Computed values

At the r2SCAN level, W_Nb⁰ (site 2 of 4) in W₃Nb₄ in #1 (W-rich environment, 35 atoms per supercell) shows a defect formation energy of -0.13 eV.
At the r²SCAN-L level, Hᵢ⁰ in AlInO₃ in #146 (40-atom supercell, referenced to the pure elements) (remark: doubtful: it includes the strain energy of another functional's geometry) shows a defect formation energy of 1.37 eV.